At the r2SCAN+U level, NbReO6 [P1] shows a magnetic moment of 0.0 μB/atom.